{"compound": "gaseous CFCl2", "system": "name: dichlorofluoromethyl radical", "method": "binary-encounter-Bethe (BEB) theory on G0W0 levels//ωB97X-D3(BJ)", "remark": "not checked against measurements", "electron-impact ionization rate constant (Maxwellian EEDF, T_e = 2 eV) [m³/s]": 1.4e-16, "electron-impact ionization rate constant (Maxwellian EEDF, T_e = 3 eV) [m³/s]": 1.3e-15, "electron-impact ionization rate constant (Maxwellian EEDF, T_e = 5 eV) [m³/s]": 9.8e-15, "electron-impact ionization rate constant (Maxwellian EEDF, T_e = 10 eV) [m³/s]": 5.6e-14}
{"compound": "gaseous GaH2(NMe3)", "system": "name: dihydrido(trimethylamine)gallium", "method": "binary-encounter-Bethe (BEB) theory on G0W0 levels//ωB97X-D3(BJ)", "remark": "not checked against measurements", "electron-impact ionization rate constant (Maxwellian EEDF, T_e = 2 eV) [m³/s]": 1.2e-15, "electron-impact ionization rate constant (Maxwellian EEDF, T_e = 3 eV) [m³/s]": 5.9e-15, "electron-impact ionization rate constant (Maxwellian EEDF, T_e = 5 eV) [m³/s]": 2.8e-14, "electron-impact ionization rate constant (Maxwellian EEDF, T_e = 10 eV) [m³/s]": 1.2e-13}
{"compound": "gaseous TaCl4(OCH2CF3)", "system": "name: tetrachloro(2,2,2-trifluoroethoxo)tantalum", "method": "binary-encounter-Bethe (BEB) theory on G0W0 levels//ωB97X-D3(BJ)", "remark": "not checked against measurements", "electron-impact ionization rate constant (Maxwellian EEDF, T_e = 2 eV) [m³/s]": 3.3e-16, "electron-impact ionization rate constant (Maxwellian EEDF, T_e = 3 eV) [m³/s]": 3.5e-15, "electron-impact ionization rate constant (Maxwellian EEDF, T_e = 5 eV) [m³/s]": 2.7e-14, "electron-impact ionization rate constant (Maxwellian EEDF, T_e = 10 eV) [m³/s]": 1.6e-13}
{"compound": "gaseous Ir(MeCp)(C2H4)2", "system": "name: bis(ethylene)(methylcyclopentadienyl)iridium", "method": "binary-encounter-Bethe (BEB) theory on G0W0 levels//ωB97X-D3(BJ)", "remark": "not checked against measurements", "electron-impact ionization rate constant (Maxwellian EEDF, T_e = 2 eV) [m³/s]": 2.1e-15, "electron-impact ionization rate constant (Maxwellian EEDF, T_e = 3 eV) [m³/s]": 1.2e-14, "electron-impact ionization rate constant (Maxwellian EEDF, T_e = 5 eV) [m³/s]": 6.3e-14, "electron-impact ionization rate constant (Maxwellian EEDF, T_e = 10 eV) [m³/s]": 2.8e-13}